1. STeW in P6_3mc, free-standing 2D crystal, 3-layer: PBE+D3(BJ) (remark: doubtful) work function 3.08 eV
2. Co2FeSi in Fm-3m, (110) surface, 7.9 Å film: GGA-PBE work function 4.83 eV
3. C2GaV(11-20) in P3m1, 8.4 Å thick film: revPBE work function 3.95 eV
4. WC-type VN in P-6m2, (11-20) surface, 8.2 Å film: GGA-PBEsol work function 4.16 eV [observed: VN (Fm-3m): work function = 3.56 eV]